Ca3RhBi3 (Pmn21, No. 31)
functional: r2SCAN+rVV10
crystal density: 7.11 g/cm^3
E_compound − E_competing phases: 55 meV atom⁻¹
cohesion energy: 3.66 eV atom⁻¹
DOS(EF): 0.31 per eV per atom

ZnAl2TaS6 (Pmc21, No. 26)
functional: r2SCAN+rVV10
crystal density: 4.46 g/cm^3
E_compound − E_competing phases: 25 meV atom⁻¹
cohesion energy: 4.79 eV atom⁻¹
DOS(EF): 0.07 per eV per atom

Hf2SnO6 (P21/c, No. 14)
functional: r2SCAN+rVV10
crystal density: 9.05 g/cm^3
E_compound − E_competing phases: 34 meV atom⁻¹
cohesion energy: 6.96 eV atom⁻¹

CoRh3Zn4 (Im-3m, No. 229)
functional: r2SCAN
crystal density: 9.92 g/cm^3
E_compound − E_competing phases: 50 meV atom⁻¹
cohesion energy: 3.71 eV atom⁻¹
DOS(EF): 0.29 per eV per atom